r2SCAN run on magnesium stannide (space group P63/mmc, hexagonal), on the lattice of Mg2Ga (remark: doubtful) finished: mean density of states in a window of roughly ±0.2 eV centred on EF = 0.335 states/eV per atom
SCAN+rVV10 run on Ba2LaZrO6 (space group C2/m, monoclinic), at 12 GPa finished: mean density of states in a window of roughly ±0.2 eV centred on EF = 0.745 states/eV per atom
LDA run on CuTiSn (space group P63mc, hexagonal) finished: mean density of states in a window of roughly ±0.2 eV centred on EF = 0.588 states/eV per atom
PBEsol run on PbOsF6 (space group R-3, rhombohedral) finished: mean density of states in a window of roughly ±0.2 eV centred on EF = 0.886 states/eV per atom, degree of spin polarisation around EF = -100 %